Calculated properties

- Ag (Fm-3m), Al_Ag at the 1/2⟨110⟩ edge dislocation, b = 1/2⟨110⟩, ξ ∥ ⟨112⟩, (111) glide plane, defect repeated periodically every 9.9 Å along the line: PBEsol shortest interatomic distance to Al at the core 2.67 Å, Loewdin partial charge of the aluminum atom at the dislocation core -1.12 e, separation between the most favourable binding site and the centre of the dislocation core 5.5 Å, excess Voronoi volume of its most stable site in the clean dislocation core -2.0 %
- clean Ge(001)-(2×1) surface, reaction AsH3(g) → AsH2* + H* (dissociative adsorption; AsH2 goes to the Ge atom and H to the P atom) at the two atoms of one dimer (bare Ge and bare P), slab model with a 2.56 nm² lateral cell: r2SCAN+rVV10 (remark: this method missed its lab check on barriers) relative energy of the transition state (zero = separated reactants) 0.01 eV, reverse activation barrier E_a(rev) 1.50 eV
- acidic In–As hydrolysis (cluster: In(OH)2(H2O)-AsH2, model for: InAs, etchant: aq. H3O⁺), 1 extra explicit H2O, 1 M etchant, hydrolysis: PBE0-D3(BJ)/SMD//B3LYP-D4 (remark: this method missed its lab check; in ωB97M-V/SMD it lies below a neighboring minimum, so is no barrier from that side; includes the metal's uptake of water; the metal may hold too few waters; with so few waters the separated reactants lie too high, so the etchant seems too reactive) Gibbs free energy of TS2 (In–As bond cleavage) relative to the separated reactants at 25 °C 21.3 kJ mol⁻¹
- the reaction H2O2* → 2 OH* on Rh(111) precovered with 1.9 (EtCp) per nm², 1.57 nm² cell: RPBE//rev-vdW-DF2 activation energy from the adsorbed reactant 0.37 eV, reverse activation barrier from the separately adsorbed products 2.54 eV
- intermediate of H2SO5-mediated oxidation of the Si–Ge bond of Si(GeH3)(OH)2–GeH3, a cluster model of SiGe, in water, 3 further explicit waters, etchant at 1 mol/L, its parts already together, multistep oxidation; at this point: adduct: B3LYP-D4/C-PCM interatomic distance r(Si-Ge) for the bond to the departing group 2.398 Å
- a free-standing (010) film of 5 cation layers cut from monoclinic (P21/c) ZrO2, bare: r2SCAN+rVV10 (remark: this method missed its lab check) interlayer relaxation between cation layers 1 and 2 relative to the bulk (numbered from the surface, averaged over both faces) -8.1 %, interlayer relaxation between cation layers 2 and 3 relative to the bulk (numbered from the surface, averaged over both faces) 0.9 %
- zincblende InP (F-43m), C_In center, defect charge -1, C in a relaxed off-site position, scattering by free carriers excluded: HSE06 (partly with r2SCAN force constants) + T-matrix and Boltzmann transport (remark: the same calculation in r2SCAN missed its lab check on dopants that give free carriers; the defect's scattering is probably a little low; rough, as its electronic state depends on the k-points) κ_L at 300 K with 1 × 10¹⁷ defects/cm³ 71.2 W m-1 K-1, lattice thermal conductivity (LTC) with 1 × 10^18 defects/cm^3 at T = 300 K 67.3 W m-1 K-1, phonon contribution to the thermal conductivity at 300 K with 1 × 10¹⁹ defects per cm³ 47.7 W m-1 K-1, 300 K lattice thermal conductivity at a defect density of 1E20 cm-3 21.3 W m-1 K-1, lattice thermal conductivity at 300 K for a defect concentration of 1 × 10²¹ cm⁻³ 8.85 W m-1 K-1
- HCOOH* → CHOH* + O* on EtCp-precovered Ir(111) (1.2 EtCp/nm²), slab area 1.61 × 10⁻¹⁴ cm² per cell: harmonic transition-state theory on RPBE//rev-vdW-DF2 (remark: any barrier to entering the layer is left out) log10 of the reactive sticking coefficient at 300 °C, neglecting site blocking by the layer -14.7
- elementary step SiCl2CH3* → CH3* + SiCl2* on CoSi2(110) with mixed Co/Si termination: r2SCAN+rVV10//rev-vdW-DF2 (remark: not checked against measurements) surface reaction energy ΔE, each adsorbate in its own cell 0.31 eV
- wurtzite GaN with 12.5% Zn and 12.5% Sn on the cation sublattice, zero stress, one Ga36Zn6Sn6N48 special quasirandom structure (SQS): HSE06 on r2SCAN+rVV10 geometries (remark: this method missed its lab check) calculated energy band gap (counting any defect levels) 1.76 eV
- metathesis reaction Ti(CH3)Cl3 + AlCl3 → TiCl4 + Al(CH3)Cl2 in the gas phase: PBE0-D3(BJ)//ωB97X-D3(BJ) (remark: not checked against measurements) ΔH_rxn at 298 K -20.2 kJ mol⁻¹
- solid Au(C12H27P)(C6H9) (C12H27P has SMILES CC(C)(C)P(C(C)(C)C)C(C)(C)C, C6H9 has SMILES [C-]#CC(C)(C)C), Pna2_1 molecular solid, Z = 4: r2SCAN+rVV10//rev-vdW-DF2 (remark: the same calculation in rev-vdW-DF2 missed its lab check on differences between like compounds; melting and decomposition are ignored; a very soft mode may overstate the entropy and pressure) log10 vapour pressure (Pa) at 25 °C -8.0, log10 vapour pressure (Pa) at 150 °C -0.4, log10 vapour pressure (Pa) at 200 °C 1.4, log10 vapour pressure (Pa) at 250 °C 3.0, temperature giving 1 Torr saturation vapor pressure over the solid 494 K
- monoclinic HfO2 (P21/c), Se_O center, charge +1, spin 1/2, on the O site with 3 Hf at a mean 2.08 Å, about C1 symmetry, nucleus: O with 4 Hf at 2.17 to 2.27 Å, 2.81 Å from the atom with the most spin: HSE06 (remark: this charge is never the stable one) l = 1 component of the spin population in the atom's PAW sphere 0.047 electrons
- SiH3N(CH3)2* → N(CH3)2* + SiH3* on the (110) face of CsCl-type RuSi, Ru/Si-terminated, with an Si precoverage of 14.4 per nm², slab area 0.97 × 10⁻¹⁴ cm² per cell: rev-vdW-DF2 breaking N-Si bond distance at the TS 2.06 Å, magnitude of the TS imaginary frequency with the slab atoms held fixed 198 cm⁻¹, total net Bader charge of the adsorbed species in the TS geometry -0.38 e, zero-point energy correction to the forward activation energy -0.02 eV
- Ti(CH3)Cl3* on Si/Ti-terminated Ti5Si3(0001): RPBE//rev-vdW-DF2 (remark: the same calculation in rev-vdW-DF2 missed its lab check on binding energies; the program warned about an electronic state; some starts fell apart, so it may be short-lived) Gibbs adsorption energy within the harmonic approximation at 200 °C and 10 Pa 0.07 eV, Gibbs adsorption energy within the harmonic approximation at 300 °C and 10 Pa 0.35 eV, Gibbs adsorption energy within the harmonic approximation at 400 °C and 10 Pa 0.64 eV
- bare (111)-oriented copper surface, surface Cu atom (bonded to 9 Cu, and to N of the adsorbate; 0.2 Å above the adsorbate-free surface's top heavy atom; one of 2 alike) beside the adsorbed product of the step Ta(NMe2)5 → Ta(NMe2)4* + NMe2*, θ = 1.14 nm⁻²: r2SCAN+rVV10 (remark: the product may have lower forms) minimum Cu–Cu bond length 2.51 Å, largest bond length d(Cu–Cu) 2.65 Å, Cu–N(ads) bond length 2.03 Å
- nitrogen on the oxygen site near the interface of a-Al2O3 on a-InGaZnO4, 3-coordinated site (all Al) in amorphous Al2O3, 5.2 Å away from interface 2: TASK (remark: one site in one model; includes a wider rearrangement of the stack; not converged with the cell's size; the same calculation in HSE06 missed its lab check) effective U for charge state +1 -0.06 eV, effective U for charge state 0 0.65 eV
- atomic I adsorbed on Si-terminated MnP-type RhSi(011) (axes b < a < c) precovered with 4.4 PF3 per nm², slab area 1.58 × 10⁻¹⁴ cm² per cell: rev-vdW-DF2 shortest adsorbate-to-substrate I–Si bond distance 2.58 Å, shortest adsorbate-to-substrate I–Rh bond distance 3.07 Å
- cubic diamond (C), Mo_C center, 1×10²⁰ cm⁻³ defects in the +2 charge state, Mo displaced from the lattice site on relaxation, without phonon–carrier scattering: PBEsol (partly with r2SCAN force constants) + T-matrix and Boltzmann transport (remark: the same calculation in r2SCAN missed its lab check on dopants that give free carriers; from a small supercell, whose images affect the defect strongly) avg. phonon-defect scattering rate (ΔM only, f = 4 THz) 3.6 ns⁻¹, avg. phonon-defect scattering rate (ΔM only, f = 6 THz) 45 ns⁻¹, avg. phonon-defect scattering rate (ΔM only, f = 8 THz) 660 ns⁻¹, avg. phonon-defect scattering rate (ΔM only, f = 12 THz) 130 ns⁻¹, avg. phonon-defect scattering rate (ΔM only, f = 16 THz) 63 ns⁻¹, avg. phonon-defect scattering rate (ΔM only, f = 24 THz) 79 ns⁻¹
- W (Im-3m), ordered alloy with P on 1 of 16 W sites, neutral W15P cell of symmetry Pm-3m: PBEsol average lattice constant a (per host unit cell) 3.137 Å
- clean GaN(10-10), F atom (bonded to 2 Ga of the surface) of reacted NF3 (split into N2 (with N from the slab, on Ga) and 3 × F (on Ga)), θ = 1.01 nm⁻²: r2SCAN ΔSCF on r2SCAN+rVV10 geometries (remark: its lab check passed, but had no case like this; other products may be lower) E_B(F 1s) (adsorbate-free surface E_vac = 0, calibrated to one experimental line) 690.55 eV
- amorphous Al2O3 film on amorphous InGa3Zn2O8, O atom (bonded to 2 Al at 1.74 to 1.82 Å and 1 Ga at 1.83 Å; 4.8 Å from the defect's centre; 0.2 Å into the amorphous Al2O3 from the interface) at an O vacancy (charge 0; 0.2 Å into the amorphous InGa3Zn2O8 from the interface) in a stack: PBEsol ΔSCF on HSE06 geometries (remark: atoms' shifts narrowly missed their lab check; one small model of the interface) defect-induced shift in the O 1s binding energy of the same atom 0.25 eV, initial-state component of the O 1s CLS vs. the same atom in the defect-free cell 0.26 eV, core-hole screening contribution to the O 1s shift with respect to the same atom in the absence of the defect -0.01 eV
- α-Al2O3 (R-3c), Si on Al's site next to interstitial O, charge +1, C1 symmetry, local vibrational mode: the 2nd highest of 2, shared by the defect's O and Si: r2SCAN (remark: its lab check passed, but had no case like this) isotopic shift Δν in the harmonic approximation (³⁰Si relative to ²⁸Si at the Si atom of the defect) -11.2 cm⁻¹, change in harmonic vibrational frequency upon ¹⁸O labeling of the ¹⁶O atom of the defect -7.7 cm⁻¹
- TiN(111), with a full layer of NH in the places of the next N, Ti atom (in I3Ti; bonded to 3 I, and to 3 N of the surface) of the adsorbed product of the step N-H* + TiI4 → N-TiI3* + HI, coverage 1.08 per nm²: PBEsol ΔSCF on r2SCAN+rVV10 geometries (remark: its lab check passed, but had no case like this; an idealized termination; the product may have lower forms; less sure for a transition metal in a compound) titanium 2p3/2 core-electron binding energy shift (ΔCEBE) from the same level in the substrate 0.55 eV
- SiH2CH3 adsorbed on Ni/Si-terminated NiSi(111) precovered with 1.9 Me-amd per nm², 1.54 nm² cell, Me-amd: N,N'-dimethylacetamidinate: r2SCAN+rVV10//rev-vdW-DF2 (remark: the same calculation in rev-vdW-DF2 missed its lab check on clean surfaces; the layer rearranges into a higher form than its reference, and a lower one may exist; the search may have missed a lower arrangement of the layer) formation energy relative to CH4(g), SiH4(g) and H2(g) -0.49 eV
- vacant Ga site near the interface of pseudomorphic Al0.5Ga0.5N on GaN(0001), depth 1.6 Å in Al0.5Ga0.5N from interface 1, GaN Ga-face (0001) contacting Al0.5Ga0.5N, bonded to 4 N: HSE06 (remark: one site in one model; the defect moves or rebonds away from this site) total spin magnetization in charge state +2 1 Bohr magnetons, shortest distance between N atoms on opposite sides of the vacancy, charge state +2 1.43 Å, Hirshfeld spin population of the most spin-polarized atom, N, charge state +2 0.59 Bohr magnetons
- β-Si3N4 (P63/m), C_Si-B_Si complex, spin state with total moment 1 μB for defect charge 0 and 0 μB for defect charge -1, metastable form of the defect at charge 0: DD-r2SCAN (remark: the pair isn't bound at some charges; such barriers missed their lab check, and real ones can be far lower) non-radiative hole-capture barrier by Marcus theory, starting from charge state -1 0.06 eV
- adsorbed Al(CH3)3 on Mo(110) with preadsorbed Al at 14.3 atoms/nm², slab area 1.12 × 10⁻¹⁴ cm² per cell: r2SCAN+rVV10//rev-vdW-DF2 (remark: the same calculation in rev-vdW-DF2 missed its lab check on clean surfaces; an adsorbed state may be short-lived) adsorption energy E_ads (negative = bound) -0.72 eV, change in E_ads with respect to the pristine surface (positive = less strongly bound) 1.45 eV
- thermal ALD of ZrSi2 on Si-terminated ZrSi2(021) (axes c < a < b) from ZrF4, then SiH2Cl2, doses: 10 Pa for 2 s then 100 Pa for 10 s, with 5 s purges: a mean-field microkinetic model on r2SCAN+rVV10//rev-vdW-DF2 (worse than guessing on published processes) (remark: this model missed its lab check; some by-products' volatility is assumed) ALD window start temperature (temperature scan 50 to 400 °C) 400 °C, ALD process window, max. temperature (50–400 °C scanned) 400 °C
- wurtzite AlN (P63mc), V_Al-Si_Al complex, spin state with total moment 1 μB for defect charge -1 and 0 μB for defect charge -2, metastable form of the defect at charge -1: HSE06 (remark: such values missed their lab check) E_rel (q = -1, from the q = -2 geometry) 0.69 eV, Huang–Rhys S of the final charge state -1 after a vertical transition at the geometry of charge state -2 11, 1D effective phonon energy ħΩ, charge -1, -1/-2 CCD 52 meV, E_rel (q = -2, from the q = -1 geometry) 0.84 eV, Huang–Rhys S of the final charge state -2 after a vertical transition at the geometry of charge state -1 13, 1D effective phonon energy ħΩ, charge -2, -1/-2 CCD 56 meV
- monolayer of BN atop a polar Al2Se3 monolayer isostructural with α-In2Se3, √7×√7 on √3×√3 cells, rotated by 11°, the polar layer strained to fit, the polar layer's dipole away from BN, which lies on its sixfold side: rev-vdW-DF2 (remark: not checked against measurements; sensitive to the choice of valence shells) interlayer binding energy 15.35 meV Å⁻², vdW gap d_vdW (atomic plane to atomic plane) 3.460 Å
- the aqueous oxidation of the Si-Si bond of Si(OH)-Si at a corner of a ten-atom cage cut from silicon and capped with H, as on a (111) face (a cluster model of silicon) by H2SO5, 3 further explicit waters, etchant at 1 mol/L, its parts already together, multistep oxidation: PBE0-D3(BJ)/SMD//B3LYP-D4 (remark: this method missed its lab check) Gibbs free energy of the reactant complex relative to the separated reactants at 25 °C 9.6 kJ mol⁻¹, ΔG(INT) vs. separated reactants (adduct, 25 °C) 77.3 kJ mol⁻¹, ΔG‡ of TS2 measured from the separated reactants at 25 °C (Si–O formation with Si–Si and O–O scission and 2 H transfers) 83.1 kJ mol⁻¹, G_rel of the product complex (25 °C, reference: infinitely separated reactants) -471.6 kJ mol⁻¹